- InGaO₃ II, germanium atom occupying an indium lattice site (Ge_In), 25% Ge substitution: DFT (PBEsol) (remark: doubtful) computed largest Eg near the Fermi energy 0.742 eV [observed: undoped InGaO3 (β-Ga2O3 type, C2/m): band gap = 3.3 eV (approximate)]
- Ga₄Al₃As₇ (Cm, No. 8): PBE0@PBE computed largest Eg near the Fermi energy 2.281 eV, computed HOMO-LUMO gap 2.281 eV
- Sn2SiGeO8 (Immm), P substituting for O (next to 1 Ge, 1 Si and 1 Sn), 1 in 16: hybrid DFT (HSE06) computed largest Eg near the Fermi energy 1.484 eV, computed HOMO-LUMO gap 1.484 eV, total spin magnetic moment of the cell 1 Bohr magnetons, maximum atom-resolved spin moment 0.427 Bohr magnetons
- ZrO₂ (Ccce, No. 68), neutral missing oxygen atom (v_O), +2% biaxial strain in the (110) plane, 24-atom supercell: DFT (PBEsol) computed largest Eg near the Fermi energy 2.749 eV, computed HOMO-LUMO gap 0.997 eV [observed: undoped ZrO2 (phase not stated): band gap = 5.8 eV (indirect)]
- GeSiN₂O (Cm, No. 8): PBE+D3(BJ) computed largest Eg near the Fermi energy 3.484 eV, computed HOMO-LUMO gap 3.484 eV
- GeSi2O6 (C2), N substituting for O (site 1 of 3), 16.7% N: HSE06@PBE (remark: doubtful) computed largest Eg near the Fermi energy 2.655 eV
- Al₂Ga₂PAs₃ (Pm, No. 6), neutral antisite aluminum on the arsenic sublattice (Al_As) (site 1 of 3), 32-atom host supercell: DFT (PBEsol) (remark: doubtful: the moment doesn't fit the electron count, so bands are partly filled on this k-mesh) computed largest Eg near the Fermi energy 0.396 eV, computed HOMO-LUMO gap 0.000 eV
- Mg₂CdZn₂O₅ (Cm, No. 8), neutral missing zinc atom (v_Zn) (site 1 of 2), 30-atom host supercell: hybrid DFT (HSE06) computed largest Eg near the Fermi energy 1.921 eV, computed HOMO-LUMO gap 0.256 eV, total spin magnetic moment of the cell 2 Bohr magnetons, maximum atom-resolved spin moment 0.569 Bohr magnetons
- Mg₃ZnSi₄N₈ (P1, No. 1): hybrid DFT (HSE06) computed largest Eg near the Fermi energy 5.176 eV, computed HOMO-LUMO gap 5.176 eV
- ScAlN₂ (P3m1, No. 156): DFT (r2SCAN) computed largest Eg near the Fermi energy 3.192 eV, computed HOMO-LUMO gap 3.192 eV
- YLuO₃ (R32, No. 155): hybrid DFT (HSE06) computed largest Eg near the Fermi energy 5.971 eV, computed HOMO-LUMO gap 5.971 eV
- WO₃ (P1̄, No. 2), neutral missing tungsten atom (v_W) (site 3 of 4), 32-atom host supercell: DFT (LDA) computed largest Eg near the Fermi energy 0.438 eV, computed HOMO-LUMO gap 0.413 eV [observed: WO3 (P21/c): band gap = 2.6 eV (n-type)]
- Mg₃CdZn₂O₆ (P3m1, No. 156), neutral antisite cadmium on the magnesium sublattice (Cd_Mg) (site 1 of 3), 36-atom host supercell: PBE0@PBE computed largest Eg near the Fermi energy 2.728 eV, computed HOMO-LUMO gap 2.728 eV
- WMoTe₄ (P6̄m2, No. 187), neutral missing tellurium atom (v_Te) (next to 3 W), 24-atom host supercell: PBE0@PBE computed largest Eg near the Fermi energy 1.292 eV, computed HOMO-LUMO gap 1.292 eV
- Mo₂WS₅Se (P3m1, No. 156), aluminum atom occupying a tungsten lattice site (Al_W), 1 out of 4: GFN1-xTB (tight binding) (remark: doubtful: it relaxed to a cell whose proportions differ from the given one's by over 8%) computed largest Eg near the Fermi energy 0.373 eV, computed HOMO-LUMO gap 0.000 eV
- argutite (GeO₂), nitrogen atom occupying an oxygen lattice site (N_O), 1 out of 16: PBE0@PBE computed largest Eg near the Fermi energy 3.603 eV, computed HOMO-LUMO gap 3.603 eV, total spin magnetic moment of the cell 1 Bohr magnetons, maximum atom-resolved spin moment 0.303 Bohr magnetons [observed: undoped GeO2 (rutile, P42/mnm): band gap = 4.68 eV]